According to PBEsol+DMFT, Ta2Rh2In in I4/mmm has a theoretical electronic band gap of 0.00 eV.
At the optB88-vdW level, V2N in I41/amd shows a theoretical electronic band gap of 0.00 eV.
At the evGW0@r2SCAN level, ScPS2Se2 in P1 shows a theoretical electronic band gap of 2.42 eV.
At the vdW-DF level, ZnY2SiN4 in I-42m (at the lattice parameters of ZnY2GeN4) shows a theoretical electronic band gap of 0.63 eV.